crystal  method  remark  thermochemical threshold at 0 K [eV]
dissociative attachment of a free electron to Ti(O)H (gas phase, products TiH⁻ and O)  ωB97M-V//ωB97X-D3(BJ)  not checked against measurements  6.23